DFT results

Calculations on tetragonal YVRu₂ [#123] with SevenNet-0 (machine-learned potential) (remark: without LO-TO splitting) yield a maximum zone-center phonon frequency (no LO-TO splitting) of 268 cm^-1. With SevenNet-l3i5 (machine-learned potential), we obtain for the (110) facet of tetragonal VTaC₂ [#123] (4.3-Å-thick slab) a surface energy σ of 1.72 J/m2.